Crystal	Symmetry	Theory	Result
BrCl₄N₅Sr₁₀	#166	r²SCAN	C11 102 GPa; C12 31.5 GPa; C13 28.4 GPa; C33 93.4 GPa; C44 30.2 GPa; C14 -6.7 GPa
NiV₉O₁₅ (nickel vanadium oxide)	#2	r2SCAN+U	C45 1.6 GPa; C46 -2.5 GPa; C56 -0.1 GPa
Y₅Ta₂O₁₂ (yttrium tantalum oxide)	#12	r²SCAN	C46 8.5 GPa
intermetallic MoCr₃	#225	r²SCAN	C11 360 GPa; C12 45.4 GPa; C44 99.9 GPa
SrVF₅ (strontium vanadium fluoride)	#14	r2SCAN+U	C44 22.7 GPa; C55 23.1 GPa; C66 27.7 GPa; C15 4.4 GPa; C25 -1.7 GPa; C35 0.8 GPa
F₂HPS	#14	r2SCAN+rVV10	C44 3.6 GPa; C55 9.2 GPa; C66 9.6 GPa; C15 -4.2 GPa; C25 -0.3 GPa; C35 1.5 GPa
C₂₄H₂₆Cd₂N₄O₁₀	#2	r2SCAN+rVV10	C44 5.6 GPa; C55 11.7 GPa; C66 16.7 GPa; C14 0.6 GPa; C15 -15.4 GPa; C16 2.2 GPa
intermetallic PdAu₄Zn	#12	r²SCAN	C44 28.8 GPa; C55 23.4 GPa; C66 31.3 GPa; C15 13.5 GPa; C25 -10.9 GPa; C35 1.7 GPa
Sr2PdZnN	P21/m	r²SCAN	C46 4.0 GPa
Cu2PdO4	P-1	r²SCAN	C11 253 GPa; C12 143 GPa; C13 112 GPa; C22 251 GPa; C23 120 GPa; C33 227 GPa
Ba₂GaSnAs (barium gallium tin arsenide)	#11	r2SCAN+rVV10	C44 23.9 GPa; C55 13.2 GPa; C66 14.6 GPa; C15 2.9 GPa; C25 -1.9 GPa; C35 4.0 GPa
C20H10Cl2N2O2	P-1	r2SCAN+rVV10	C45 -5.9 GPa; C46 -2.4 GPa; C56 -0.1 GPa
Cs2Mg3SnAs4	Cm	r2SCAN+rVV10	C46 -4.3 GPa
intermetallic V₂Ir₃Al	#123	r²SCAN	C11 504 GPa; C12 92.1 GPa; C13 195 GPa; C33 389 GPa; C44 159 GPa; C66 106 GPa
C₁₆H₁₆N₆O₈	#5	r2SCAN+rVV10	C11 21.9 GPa; C12 10.9 GPa; C13 4.8 GPa; C22 42.1 GPa; C23 14.4 GPa; C33 59.0 GPa
intermetallic ZrTa₂Ru	#71	r²SCAN	C44 95.5 GPa; C55 75.2 GPa; C66 79.9 GPa
In₂MnO₈Te	#65	r2SCAN+U	C11 471 GPa; C12 31.6 GPa; C13 164 GPa; C22 263 GPa; C23 87.5 GPa; C33 391 GPa
intermetallic LaRh₃Al₂	#191	r²SCAN	C11 243 GPa; C12 71.1 GPa; C13 112 GPa; C33 244 GPa; C44 70.8 GPa
intermetallic Pd₂Cu₂Au₅	#2	r²SCAN	C44 33.4 GPa; C55 32.8 GPa; C66 41.0 GPa; C14 2.5 GPa; C15 -15.8 GPa; C16 0.4 GPa
Ga₂Se₅ (gallium selenide)	#12	r2SCAN+rVV10	C44 25.4 GPa; C55 11.8 GPa; C66 9.4 GPa; C15 1.2 GPa; C25 -3.2 GPa; C35 5.2 GPa
intermetallic Sr₃ZnBi	#12	r2SCAN+rVV10	C46 -3.9 GPa
Y₂FeZnC (yttrium iron zinc carbide)	#123	r²SCAN	C11 208 GPa; C12 31.6 GPa; C13 33.0 GPa; C33 244 GPa; C44 47.4 GPa; C66 32.3 GPa
ordered IrGe₀.₅Si₀.₅	#14	r²SCAN	C46 2.1 GPa
ordered BaTe₀.₇₅Se₀.₂₅	#65	r2SCAN+rVV10	C11 59.1 GPa; C12 9.9 GPa; C13 33.4 GPa; C22 82.6 GPa; C23 10.1 GPa; C33 58.7 GPa
intermetallic YRh₂Zn₃	#191	r²SCAN	C11 173 GPa; C12 99.6 GPa; C13 102 GPa; C33 248 GPa; C44 57.2 GPa
BaCuO2Br	Cmcm	r²SCAN	C44 13.6 GPa; C55 21.0 GPa; C66 14.6 GPa
intermetallic ScPtAu₂	#139	r²SCAN	C11 210 GPa; C12 134 GPa; C13 135 GPa; C33 217 GPa; C44 74.0 GPa; C66 15.3 GPa
Pt6B	C2/c	r²SCAN	C44 17.4 GPa; C55 20.7 GPa; C66 10.6 GPa; C15 -3.2 GPa; C25 3.9 GPa; C35 -0.9 GPa
intermetallic Y₄RhAg	#216	r²SCAN	C11 94.1 GPa; C12 45.4 GPa; C44 24.9 GPa
intermetallic RuIr₃Ga₄	#47	r²SCAN	C11 387 GPa; C12 171 GPa; C13 168 GPa; C22 372 GPa; C23 191 GPa; C33 367 GPa
CrTi₂S₆ (chromium titanium sulfide)	#12	r2SCAN+rVV10	C46 20.9 GPa
tungsten tetraboride	#194	r²SCAN	C11 581 GPa; C12 118 GPa; C13 101 GPa; C33 1019 GPa; C44 175 GPa